Simulation summary

In$_2$Ir$_2$Rh$_4$BC (I4/mmm, tetragonal)
functional: HSE06
remark: doubtful: it includes the strain energy of another functional's geometry
ΔE$_f$: -0.35 eV/atom

B$_5$P$_2$BiSb$_2$ (R3m, rhombohedral)
functional: PBEsol
ΔE$_f$: 0.32 eV/atom

Mo3Pd (Pm-3n)
functional: HISS
lowest Γ-point phonon frequency excluding acoustic modes (imaginary reported as negative): 99.36 cm^-1

C$_{30}$H$_{32}$N$_2$O$_2$ (P$\bar{1}$, triclinic), under 4 GPa
functional: HSE06+D3(BJ)
remark: doubtful: the cell isn't fully relaxed
calculated smallest direct gap: 1.479 eV

VLuNO (P4/mmm, tetragonal), biaxially strained by +4.5% in the (001) plane, cell otherwise fixed
functional: HSE06
magnetic moment: 0.00 Bohr magnetons per atom

CuTe (P4/nmm, tetragonal)
functional: rev-vdW-DF2
DOS within ~0.2 eV of E$_F$: 0.569 states/eV per atom
average Fermi velocity: 5.438 10⁵ m/s

Sr2ScRuO6 (P-1)
functional: PBEsol
theoretical density: 5.535 g cm⁻³
mean distance to the closest neighbouring atom: 2.071 Å
lattice constant a: 5.601 Å
b: 5.602 Å
cell length c: 5.612 Å
Sc-site bond length averaged over the 6 nearest neighbours: 2.067 Å

SnRh$_4$Y$_2$Mg$_2$Si$_3$ (C2/m, monoclinic), P$\bar{1}$ atomic arrangement with 46% mixed pairs
functional: PBEsol
ΔE$_f$: -0.85 eV/atom

spinel Ni$_2$GeO$_4$, +3% uniaxial deformation along [110]
functional: PBEsol
magnetic moment: 0.57 Bohr magnetons per atom

Co$_8$W$_3$Nb (P$\bar{4}$m2, tetragonal)
functional: r²SCAN
magnetic moment: 1.31 Bohr magnetons per atom

PbInTlCaI$_6$ (R3, rhombohedral)
functional: r²SCAN
remark: doubtful
hole effective mass (harmonic mean over directions): 4.983 m₀

Ru$_5$Nb$_3$Ti$_2$ (P4/mmm, tetragonal), under 10 GPa
functional: HSE06
DOS within ~0.2 eV of E$_F$: 0.647 states/eV per atom

Pd3Ni4 (Immm)
functional: MACE-MPA-0 (machine-learned potential)
ΔE$_f$: 0.04 eV/atom

Ni$_2$Ag$_7$ (I4/mmm, tetragonal), Immm starting geometry
functional: r²SCAN
magnetic moment: 0.12 Bohr magnetons per atom

CdCN2 (R-3m), +1.2% shear strain between [11-20] and [0001]
functional: HSE06
calculated smallest direct gap: 3.674 eV
strain energy E$_s$: 0.093 meV atom⁻¹
τ: 0.166 GPa

ZrSiO$_4$ (Cmmm, orthorhombic)
functional: r²SCAN
calculated smallest direct gap: 1.958 eV

HoSCl (Pmmn, orthorhombic), under 8 GPa
functional: rev-vdW-DF2
atomic volume: 22.0 Å^3/atom

BiIn$_4$Ag$_2$SbS$_4$ (C222, orthorhombic)
functional: PBE0
atomic volume: 28.4 Å^3/atom

Al$_3$Co$_2$ (P6$_3$/mmc, hexagonal), under 6 GPa
functional: PBEsol
atomic volume: 13.7 Å^3/atom

Sn2As2Se5 (P-3m1)
functional: rev-vdW-DF2
bulk modulus B$_0$: 45 GPa

AlPt$_6$Y$_2$ (C2/m, monoclinic)
functional: HSE06
remark: doubtful: it includes the strain energy of another functional's geometry
ΔE$_f$: -1.24 eV/atom

calcium ferrite-type CaAl2O4 (Pnma), +3% biaxial strain in the (001) plane
functional: PBEsol
calculated band gap E$_g$: 5.04 eV

rutile SnO$_2$
functional: HSE06
ΔE$_f$: -1.73 eV/atom
observed: formation enthalpy = -138.8 kcal/mol (rutile)

ordered Cd$_{0.75}$Hg$_{0.25}$Te (Fmm2, orthorhombic), +1.5% uniaxial deformation along [110]
functional: PET-OMat-S (machine-learned potential)
atomic volume: 36.7 Å^3/atom

C$_{14}$H$_{18}$Ag$_2$Cl$_4$N$_2$ (C2/m, monoclinic), +3% equibiaxial strain in (001)
functional: MACE-MPA-0+D3(BJ) (machine-learned potential)
atomic volume: 11.6 Å^3/atom

Ta$_3$WSe$_8$ (P$\bar{6}$m2, hexagonal)
functional: HSE06
DOS within ~0.4 eV of E$_F$: 0.389 states/eV per atom

ordered Si$_{0.5}$Ge$_{0.5}$ (R3m, rhombohedral)
functional: r²SCAN
calculated band gap E$_g$: 0.70 eV
observed: Si0.5Ge0.5 (alloy, amorphous): optical gap = 1.43 eV (film, hydrogenated a-Si,Ge:H, about 50 at.% Ge, magnetron sputtered, Tauc plot)

SnBi$_2$SrO$_6$ (R3, rhombohedral), -2.4% equibiaxial strain in (10$\bar{1}$0)
functional: HSE06
remark: doubtful: the cells may differ in a second way, such as a distortion that only some of them made, so their differences needn't come from the stated change
calculated band gap E$_g$: 4.24 eV

Ag$_{12}$Mn$_3$Sc (P4/mmm, tetragonal)
functional: MACE-MPA-0 (machine-learned potential)
remark: not the ground state
ΔE$_f$: 0.09 eV/atom

Cu$_6$TaTi$_2$ (P6/mmm, hexagonal), under 3 GPa
functional: PBEsol
DOS within ~0.2 eV of E$_F$: 0.487 states/eV per atom

Pr2ZrO2 (I4/mmm)
functional: HSE06
remark: doubtful: it relaxed to a cell whose proportions differ from the given one's by over 8%
DOS within ~0.2 eV of E$_F$: 0.253 states/eV per atom
spin polarisation of the electronic states near the Fermi level: 13.16 %
highest spin magnetic moment among all atomic sites: 2.022 μB

HfTaNbWSi2 (Amm2)
functional: r2SCAN+rVV10
remark: doubtful: it includes the strain energy of another functional's geometry
ΔE$_f$: -0.54 eV/atom